Computed values

trisilylamine adsorbed on Si0.5Ge0.5(100)-(2×1), with one Cl on each dimer atom, coverage 0.82 per nm², reacted: split into Si3NH8Cl (with Cl from the surface, unbound) and H (on Ge), 1 Si-H bond opened | rev-vdW-DF2//r2SCAN+rVV10 (remark: not checked against measurements; one random arrangement of the alloy; other products may be lower) | reaction energy for chemisorption from the gas, with reaction at the surface (negative = exothermic): -0.75 eV
hydrogen–yttrium neutral-atom pair in isolation, lowest electronic state found, classical scattering by the repulsive part of the potential, Y striking H at rest, by laboratory energy | scalar-relativistic r2SCAN (remark: not checked against measurements) | nuclear stopping cross section at 8920 eV: 220 eV Å² | nuclear stopping cross section at 26760 eV: 292 eV Å² | nuclear stopping cross section at 89200 eV: 318 eV Å² | nuclear stopping cross section at 267601 eV: 300 eV Å²
ZnEt2 adsorbed on amorphous InGaZnO4 with 6.9 OH per nm², coverage 0.43 per nm², intact | rev-vdW-DF2//r2SCAN+rVV10 (remark: not checked against measurements; one small patch, and a learned potential made the glass; the surface is metastable, as it has a lower form) | E_ads (negative for stable adsorption): -0.91 eV
hydroxylated monoclinic HfO2(-111), with 2.3 terminal OH and 2.3 bridging OH per nm², O atom (in C12H27HfO3; bonded to C and Hf, and to Hf of the surface; one of 2 alike) of the adsorbed product of the step O-H* + Hf(OtBu)4 → O-Hf(OtBu)3* + tBuOH, coverage 0.76 per nm² | r2SCAN+rVV10 (remark: the product may have lower forms) | O-C bond distance: 1.46 Å | O-Hf bond distance: 2.08 Å | r(O_ads–Hf_surf): 2.38 Å | height above the topmost non-hydrogen atom of the adsorbate-free surface: 0.6 Å
dried a-SiO2 with strained, exposed Si atoms and 1.4 free OH groups per nm², C atom (bonded to 3 H and Si; C-Si 1.85 Å) of intact adsorbed SiMe2(NMe2)2, coverage 0.69 per nm² | r2SCAN+rVV10 (remark: one small patch, and a learned potential made the glass; the surface is metastable, as it has a lower form) | minimum bond distance r_min(C–H): 1.09 Å | longest C-H bond distance: 1.10 Å | height above the topmost non-hydrogen atom of the adsorbate-free surface: 1.3 Å
bare CoSi2(111), ending in a Si-Co-Si trilayer, Cl atom (bonded to Si and Co of the surface) of reacted SiMeCl3 (split into CH3Cl2Si (on Co and Si) and Cl (on Co and Si)), coverage 0.91 per nm² | RPBE ΔSCF on r2SCAN+rVV10 geometries (remark: not checked against measurements; other products may be lower) | core-level Cl 2p3/2 binding-energy shift (relative to Cl bonded to Si in gaseous SiMeCl3, after adding the adsorbate-free surface's work function): -2.25 eV
AB-type thermal ALD process for Ir on Ir(111) (A = Ir(C2H4)2(acac), B = CH3OH), doses: 10 Pa for 2 s then 100 Pa for 10 s, with 5 s purges, acac: acetylacetonate | a mean-field microkinetic model on optB88-vdW//rev-vdW-DF2 (worse than guessing on published processes) (remark: this model missed its lab check; the model has no sink for the precursor's carbon, so any that stays limits growth; no growth of Ir, with solid C favoured; that may be false, as this functional puts deposition too far uphill; not yet steady) | net GPC (Ir, 100 °C): 0.0095 atoms/nm²
p(2×1)-O/Mo(110) (0.5 ML, threefold hollow), surface Mo atom (bonded to O and 10 Mo, and to 2 F of the adsorbate; 1.1 Å below the adsorbate-free surface's top heavy atom) beside intact adsorbed MoF6, coverage 0.89 per nm² | RPBE ΔSCF on r2SCAN+rVV10 geometries (remark: its lab check passed, but had no case like this; partly dissociated, with a bond stretched by over 18%; at best metastable, as a reacted form is lower; a bond of the surface opens) | Mo 3d5/2 core-electron binding energy (CEBE) from EF on a scale anchored to one measured line: 228.34 eV | Mo 3d5/2 relative binding energy (substrate line set to zero): 0.44 eV
polar orthorhombic (Pca21) ZrO2 with Ga on 6.25% of the cation sites and compensating vacancies on 1.56% of the O sites, (001) film at +2% biaxial strain, one quasi-random Zr30Ga2O63 cell | LDA (remark: not checked against measurements) | orientationally averaged static dielectric constant, clamped cell: 29.1 | static dielectric constant normal to the film at fixed strain: 34.2 | mean high-frequency relative permittivity: 5.41 | static dielectric tensor component ε11 at fixed strain, with 1 along the long axis a: 22.2 | clamped static relative permittivity along b: 31.0 | static dielectric constant along the polar c axis at fixed strain: 34.2
a free-standing (110) film of 5 cation layers cut from cubic (fluorite, Fm-3m) CeO2, bare | r2SCAN+rVV10 (remark: not checked against measurements) | longitudinal surface stress along the 5.43 Å edge of the surface cell (negative if compressive): -0.38 N/m | surface stress component perpendicular to the 5.43 Å axis (positive in tension): 3.76 N/m | magnitude of the shear component of the surface stress along the 5.43 Å axis: 0.01 N/m
SrMg [Pm-3m] | RPBE | unit-cell parameter a: 4.252 Å
non-crystalline HfSiO4, one N2 molecule, at one cell's bottleneck, in a ring of 4 Hf, 2 Si and 6 O atoms, centred 1.96 Å from the nearest atom of the undisturbed glass, closest contact N to O 2.51 Å | PBE0-D3(BJ) on r2SCAN+rVV10 geometries (remark: not checked against measurements; a learned potential made the glass) | overall permeation barrier along the optimal minimum-energy path (MEP) through the glass, referenced to the isolated gas species: 1.32 eV | energy barrier for diffusion along the easiest path through the glass (highest point minus lowest-energy site): 1.69 eV